When gaseous SiI(OMe)2 (name: iododimethoxosilicon) is calculated with PBE0-D3(BJ)//ωB97X-D3(BJ) (remark: not checked against measurements), the vertical ionization energy is 7.85 eV, the adiabatic ionisation potential (AIP) is 6.63 eV, the vertical electron affinity EA_v is 1.16 eV, the adiabatic electron affinity is 2.24 eV and the vertical detachment energy (VDE) of the anion is 2.98 eV.

When gaseous AlH3(CO) (name: carbonyltrihydridoaluminium) is calculated with CCSD(T)//ωB97X-D3(BJ) (remark: not checked against measurements), the vertical ionization energy is 10.89 eV, the IE_ad (cation made up of loosely associated fragments) is 8.98 eV, the adiabatic electron affinity is 0.63 eV and the vertical detachment energy (VDE) of the anion is 1.52 eV.

We ran r²SCAN-D4//ωB97X-D3(BJ) on gaseous HfCl4(NHMe2) (name: tetrachloro(dimethylamine)hafnium) (remark: not checked against measurements) and found that its vertical ionization energy is 10.07 eV, its IE_ad (cation made up of loosely associated fragments) is 8.63 eV, its vertical electron affinity EA_v is 0.38 eV, its adiabatic electron affinity is 0.70 eV and its vertical detachment energy (VDE) of the anion is 1.51 eV.

When gaseous MnCl(CO) (name: carbonylchloromanganese) is calculated with CCSD(T)//ωB97X-D3(BJ) (remark: not checked against measurements; spin-contaminated), the vertical ionization energy is 7.44 eV, the adiabatic ionisation potential (AIP) is 6.96 eV and the vertical electron affinity EA_v is 1.12 eV.

We ran CCSD(T)//ωB97X-D3(BJ) on gaseous Rh(OAc) (name: (acetato)rhodium) (remark: not checked against measurements) and found that its vertical ionization energy is 8.52 eV, its adiabatic ionisation potential (AIP) is 7.83 eV and its vertical electron affinity EA_v is 0.94 eV.

When gaseous SiMe2(NCO) (name: (isocyanato)dimethylsilicon) is calculated with PBE0-D3(BJ)//ωB97X-D3(BJ) (remark: not checked against measurements), the vertical ionization energy is 7.72 eV, the adiabatic ionisation potential (AIP) is 6.57 eV, the vertical electron affinity EA_v is 0.71 eV, the adiabatic electron affinity is 1.37 eV and the vertical detachment energy (VDE) of the anion is 2.05 eV.

When gaseous SiCl2(NH2) (name: amidodichlorosilicon) is calculated with PBE0-D3(BJ)//ωB97X-D3(BJ) (remark: not checked against measurements), the vertical ionization energy is 8.31 eV, the adiabatic ionisation potential (AIP) is 7.08 eV, the vertical electron affinity EA_v is 1.04 eV, the adiabatic electron affinity is 2.10 eV and the vertical detachment energy (VDE) of the anion is 3.12 eV.

When gaseous Ge(SiH3) (name: (silyl)germanium) is calculated with PBE0-D3(BJ)//ωB97X-D3(BJ) (remark: not checked against measurements), the vertical ionization energy is 7.66 eV, the adiabatic ionisation potential (AIP) is 7.56 eV, the vertical electron affinity EA_v is 1.56 eV, the adiabatic electron affinity is 1.69 eV and the vertical detachment energy (VDE) of the anion is 1.76 eV.

We ran r²SCAN-D4//ωB97X-D3(BJ) on gaseous Ru(Me-amd) (name: (N,N'-dimethylacetamidinato)ruthenium) (remark: not checked against measurements; a ground state's spin is unsure; not a one-electron transition, so may not be a spectrum's first strong band) and found that its vertical ionization energy is 6.17 eV.

When gaseous Al(tBu)Cl2 (name: (tert-butyl)dichloroaluminium) is calculated with CCSD(T)//ωB97X-D3(BJ), the vertical ionization energy is 9.71 eV and the adiabatic ionisation potential (AIP) is 8.78 eV.

We ran ωB97M-V//ωB97X-D3(BJ) on gaseous HfFCl3 (name: trichlorofluorohafnium) (remark: not checked against measurements) and found that its vertical ionization energy is 12.07 eV, its adiabatic ionisation potential (AIP) is 11.50 eV, its vertical electron affinity EA_v is 0.28 eV, its adiabatic electron affinity is 1.01 eV and its vertical detachment energy (VDE) of the anion is 2.35 eV.

When gaseous TiCpH2 (name: (cyclopentadienyl)dihydridotitanium) is calculated with r²SCAN-D4//ωB97X-D3(BJ) (remark: not checked against measurements), the vertical ionization energy is 7.33 eV, the adiabatic ionization energy (rearranged cation) is 6.32 eV, the vertical electron affinity EA_v is 0.75 eV, the adiabatic electron affinity is 0.98 eV and the vertical detachment energy (VDE) of the anion is 1.15 eV.

When gaseous YH (name: yttrium monohydride) is calculated with ωB97M-V//ωB97X-D3(BJ) (remark: not checked against measurements), the vertical ionization energy is 6.36 eV, the adiabatic ionisation potential (AIP) is 6.35 eV, the vertical electron affinity EA_v is 0.05 eV, the adiabatic electron affinity is 0.20 eV and the vertical detachment energy (VDE) of the anion is 0.24 eV.

When gaseous RuBr(CO)4 (name: bromotetracarbonylruthenium) is calculated with PBE0-D3(BJ)//ωB97X-D3(BJ) (remark: not checked against measurements), the vertical ionization energy is 7.89 eV, the adiabatic ionisation potential (AIP) is 7.61 eV, the vertical electron affinity EA_v is 2.20 eV, the adiabatic electron affinity is 2.79 eV and the vertical detachment energy (VDE) of the anion is 3.76 eV.

When gaseous C2H6 (name: ethane) is calculated with CCSD(T)//ωB97X-D3(BJ), the vertical ionization energy is 12.71 eV and the adiabatic ionisation potential (AIP) is 11.46 eV.

We ran r²SCAN-D4//ωB97X-D3(BJ) on gaseous ZnEt2(PMe3) (name: diethyl(trimethylphosphine)zinc) (remark: not checked against measurements) and found that its vertical ionization energy is 7.28 eV and its adiabatic ionisation potential (AIP) is 6.43 eV.